Computed values

compound; system; method; remark; Ga 2p core-level binding energy shift relative to the Ga average in the defect-free film [eV]
low-density amorphous structure of InGaZnO₄ at 5.24 grams per cubic centimetre; "Ga atom (with a share of the trapped electrons; neighbours O at 1.87, 1.89 and 1.92 Å; nearest metal Zn at 2.46 Å; 3.07 Å from the defect) at interstitial H (charge -1; as a hydroxyl; nearest metals Zn at 2.7 Å, In at 2.7 Å, Ga at 3.0 Å, Ga at 3.1 Å and In at 3.2 Å)"; LAK ΔSCF on r2SCAN geometries; "not checked against measurements; a learned potential made the glass; metals trap two of the electrons, and in HSE06 such forms are almost never as stable as charge +1; includes a lasting rearrangement of the glass; without the cell's charged background, about 0.2 eV higher per unit of positive charge"; -0.25